First-principles data

HSE06 on r2SCAN+rVV10 geometries gives a free-standing (0001) film of 6 cation layers cut from hexagonal (P-3m1) La2O3 (bare slab, Miller indices for a 3.9 × 3.9 × 6.1 Å cell) (remark: not checked against measurements) a surface energy (mean of both faces) of 0.7 J m⁻², an energy relative to the bulk hexagonal (P-3m1) phase of 201.5 meV per cation and an absolute vacuum-level difference between the two surfaces of 0.00 eV.